DFT results

monoclinic TiPtSi in P2_1/m was studied in DFT (r2SCAN), where its formation energy from the elements equals -1.05 eV per atom.
Within r2SCAN+U, triclinic Rb2Ni(H2P2O7)2·2H2O in P-1 is found to have a B/G of 1.88, a longitudinal speed of sound of 3.86 km/s, a transverse sound velocity of 2.15 km/s, an average elastic wave velocity v_m of 2.40 km/s, a T_D of 314 K and an amorphous limit of the lattice thermal conductivity of 0.88 W/m-K.
Na3Cr(PO4)2 in C2/m was studied in r2SCAN+U, where its mean local plus induced spin moment per Cr atom equals 3 μ_B.
RbCuNpS3 in Cmcm was studied in DFT (r2SCAN), where its occupied Np 5f band center relative to the valence band maximum equals -0.78 eV, its S 3p electron count per atom (filled states) equals 4.7 and its occupied S 3p band center relative to the valence band maximum equals -2.68 eV.
Within DFT (r2SCAN), hexagonal Ti10Ge3As3 in P-62m is found to have a bulk modulus B of 138 GPa.
triclinic Na2CeNiF8 in P-1 was studied in r2SCAN+U, where its formation energy from the elements equals -3.19 eV per atom.
orthorhombic InSiAs in Imm2 was studied in r2SCAN+rVV10, where its cell volume per atom equals 25.1 Å^3/atom.
Within r2SCAN+U+rVV10, monoclinic NaV2Br6 in C2/m is found to have a free-carrier plasma energy without interband screening of 0.42 eV, a lowest unscreened intraband plasma energy over electric-field directions of 0.22 eV, a lowest plasmon energy of 0.55 eV, a photon-energy span of the clear window above the plasmon of 3.62 eV, an opaque-surface solar absorptance α_sol of 88 % and a visible light transmission (VLT) through a 10 nm film of 93 %.
Within r2SCAN+U+rVV10, RbTl2MnCl6 in P21/c is found to have an E_above_hull of 88 meV/atom, a mass per unit volume of 4.40 g/cm3 and a spin-orbit-corrected formation energy per atom of -1.383 eV per atom.
monoclinic AgBSe2 in C2/c was studied in r2SCAN+rVV10, where its hole effective mass at 17° from the a* axis equals 0.38 m_0, its hole mass 17° off the c-axis equals 0.64 m_0 and its effective hole mass parallel to b equals 1.7 m_0.
Within r2SCAN+U+rVV10, CdI2-type MnI2 is found to have an absolute value of eQV_zz/h at the iodine nucleus of 70.3 MHz and a frequency of the uppermost I NQR line of 21.1 MHz.
monoclinic Ag3HfF7 in Cm was studied in r2SCAN shifted to the HSE06 gap, where its static index of refraction (electronic only) equals 1.68, its high-frequency dielectric constant equals 2.82, its real part of the complex refractive index at 589 nm equals 1.71, its long-wavelength birefringence equals 0.052, its Δn at 589 nm equals 0.063 and its Abbe's number equals 35.
La5Ag2Au in I4/mcm was studied in DFT (r2SCAN), where its cell volume per atom equals 30.5 Å^3/atom.
LaCuO3 in R-3c was studied in DFT (r2SCAN), where its B/G equals 2.60, its longitudinal speed of sound equals 6.07 km/s, its transverse sound velocity equals 3.06 km/s, its average elastic wave velocity v_m equals 3.43 km/s, its T_D equals 453 K and its amorphous limit of the lattice thermal conductivity equals 1.3 W/m-K.
Within DFT (r2SCAN), SrZnGa3 in I4mm is found to have an absolute value of eQV_zz/h at the zinc nucleus of 7.02 MHz and a frequency of the uppermost Zn NQR line of 2.10 MHz.
Within DFT (r2SCAN), monoclinic Y8Pd2Ag in C2/m is found to have a formation energy from the elements of -0.36 eV per atom.
Rb2KLiBr4 in Imma was studied in r2SCAN+rVV10, where its splitting of the top two valence bands equals 0.00 eV.
cubic Na6O(SO4)2 in Fm-3m was studied in DFT (r2SCAN), where its modulus of rigidity equals 24.0 GPa, its Young's modulus of elasticity equals 61.8 GPa, its Poisson's ratio σ equals 0.29, its mass per unit volume equals 2.58 g/cm3, its bulk modulus equals 48.7 GPa and its A^U equals 0.09.
Within r2SCAN+rVV10, trigonal FrIn3Br8 in P-3m1 is found to have a mean Bader charge on francium atoms of 0.88 e, a mean Bader charge on indium atoms of 1.24 e and a mean Bader charge on bromine atoms of -0.58 e.
Within DFT (r2SCAN), tetragonal Sc5RhCu4 in P4/mmm is found to have a mean Bader basin volume V_Bader of Sc of 11.3 Å^3, a mean Bader basin volume V_Bader of Rh of 24.3 Å^3 and a mean Bader basin volume V_Bader of Cu of 22.0 Å^3.
tetragonal SrLa2YCo in P4/mmm was studied in DFT (r2SCAN), where its absolute value of eQV_zz/h at the lanthanum nucleus equals 19.1 MHz, its frequency of the uppermost La NQR line equals 3.90 MHz, its EFG V_zz (Y) equals -16.0 ×10²¹ V/m², its electric field gradient asymmetry η at the yttrium nucleus equals 0.00, its EFG V_zz (Co) equals -7.21 ×10²¹ V/m² and its electric field gradient asymmetry η at the cobalt nucleus equals 0.00.
hexagonal Sc5Ge3C in P6_3/mcm was studied in DFT (r2SCAN), where its mean Bader basin volume V_Bader of Sc equals 11.3 Å^3, its mean Bader basin volume V_Bader of Ge equals 30.0 Å^3 and its mean Bader basin volume V_Bader of C equals 16.2 Å^3.
cubic Mn3Cr2Si3O12 in Ia-3d was studied in r2SCAN+U, where its Mn 3d electron count per atom (filled states) equals 5.2, its occupied Mn 3d band center relative to the valence band maximum equals -2.58 eV, its Cr 3d electron count per atom (filled states) equals 4.1, its occupied Cr 3d band center relative to the valence band maximum equals -2.65 eV, its Si 3p electron count per atom (filled states) equals 0.9 and its occupied Si 3p band center relative to the valence band maximum equals -5.72 eV.
tetragonal Sr2PdPt3Sn4 in P-4m2 was studied in DFT (r2SCAN), where its Sn 5p electron count per atom (filled states) equals 2.9 and its normalized first moment of the occupied Sn 5p projected density of states about E_F equals -3.19 eV.